DFT results

PET-OMAD-S (machine-learned potential) predicts that InAl₅N₆ [P3m1] (-2.4% biaxial (0001) strain at constant perpendicular cell length) has an elastic strain energy of 19.06 meV atom⁻¹ and an average in-plane normal stress (+ tensile, − compressive) of -11.87 GPa.
PET-OMat-S (machine-learned potential) gives HfCo6Ge6 [P6/mmm] (+2% uniaxial strain along [11-20], other dimensions held) an elastic strain energy of 4.430 meV atom⁻¹ and a σ (uniaxial, tension positive) of 5.237 GPa.
DFT (LDA) gives W₃MoS₂Se₆ [P3m1] (biaxially strained by +1.6% in the (0001) plane) an elastic strain energy of 7.347 meV atom⁻¹ and an average in-plane normal stress (+ tensile, − compressive) of 3.927 GPa.
DFT-PBE gives ZnSiN₂ [P2₁/c] (biaxially strained by -1.5% in the (001) plane) an elastic strain energy of 5.534 meV atom⁻¹ and an average in-plane normal stress (+ tensile, − compressive) of -4.925 GPa.
DFT-PBEsol gives MgZn2O3 [Cmc21] (-1% uniaxial strain along [010]) an elastic strain energy of 0.459 meV atom⁻¹ and a σ (uniaxial, tension positive) of -1.139 GPa.
MACE-MPA-0 (machine-learned potential) gives CoNiAl2 [P2/m] (+0.75% biaxial strain in the (010) plane) an elastic strain energy of 1.187 meV atom⁻¹ and an average in-plane normal stress (+ tensile, − compressive) of 2.043 GPa.
DFT-PBEsol predicts that BaTiO₃ [Amm2] (biaxially strained by -1% in the (010) plane) has an elastic strain energy of 2.962 meV atom⁻¹ and an average in-plane normal stress (+ tensile, − compressive) of -3.500 GPa.
PBE+D3(BJ) predicts that Ga5Al3Se8 [P3m1] (+1.12% shear strain between [1-100] and [0001]) has an elastic strain energy of 0.089 meV atom⁻¹ and a stress in shear of 0.106 GPa.
DFT-PBE gives half-Heusler LuNiBi (biaxially strained by -1.5% in the (001) plane) an elastic strain energy of 5.889 meV atom⁻¹ and an average in-plane normal stress (+ tensile, − compressive) of -2.864 GPa.
MACE-MPA-0 (machine-learned potential) predicts that MnCoNi₆ [Pmm2] (-1% uniaxial deformation along [010]) has an elastic strain energy of 0.890 meV atom⁻¹ and a σ (uniaxial, tension positive) of -2.612 GPa.
DFT (LDA) predicts that Na₃LiCl₃I [R3m] (biaxially strained by +1% in the (0001) plane) has an elastic strain energy of 0.659 meV atom⁻¹ and an average in-plane normal stress (+ tensile, − compressive) of 0.473 GPa.
SCAN predicts that BaSrHf₂O₆ [P4/mmm] (+1% strain along [001], no Poisson relaxation) has an elastic strain energy of 1.381 meV atom⁻¹ and a σ (uniaxial, tension positive) of 3.475 GPa.
PET-MAD-S 1.6 (machine-learned potential) predicts that InAlSb2 [P-4m2] (+4.5% shear strain between [001] and [110]) has an elastic strain energy of 5.790 meV atom⁻¹ and a stress in shear of 1.302 GPa.
AM05 gives Mg₁₀GeBi [C2] (+2.4% biaxial (001) strain at constant perpendicular cell length) (remark: doubtful) an elastic strain energy of 7.227 meV atom⁻¹.
MACE-MPA-0 (machine-learned potential) gives InGaAl₂O₆ [Cm] (+1.5% biaxial (010) strain at constant perpendicular cell length) an elastic strain energy of 5.558 meV atom⁻¹ and an average in-plane normal stress (+ tensile, − compressive) of 5.120 GPa.
rev-vdW-DF2 predicts that WMoS₂Te₂ [P6̄m2] (biaxially strained by +1% in the (101̄0) plane) has an elastic strain energy of 0.948 meV atom⁻¹ and an average in-plane normal stress (+ tensile, − compressive) of 0.971 GPa.